Simulation summary

amorphous InGaZnO4 generated with a cooling rate of 270 K/ps, O atom (neighbours Zn at 2.01 Å (which has 4 O), Zn at 2.06 Å (4 O), In at 2.21 Å (5 O), In at 2.22 Å (5 O)), undefected host, quenched structure no. 8
functional: LAK ΔSCF on r2SCAN geometries
remark: not checked against measurements; a learned potential made the glass
ΔBE(O 1s) relative to the O mean in the defect-free film: 0.31 eV

In-Ga-Zn oxide (amorphous, 4:2:3 metal atomic ratio), O atom (of a hydroxyl; neighbours Zn at 2.02 Å (which has 4 O), Zn at 2.05 Å (4 O), In at 2.30 Å (6 O); H at 0.993 Å; 0.99 Å from the defect) at interstitial H (charge +1; as a hydroxyl; nearest metals Zn at 2.3 Å, Zn at 2.4 Å, In at 2.7 Å, In at 2.8 Å and Ga at 2.9 Å)
functional: r2SCAN ΔSCF
remark: a learned potential made the glass; the structure isn't a minimum in HSE06; includes a lasting rearrangement of the glass; without the cell's charged background, about 0.2 eV higher per unit of positive charge
ΔBE(O 1s) relative to the O mean in the defect-free film: 1.49 eV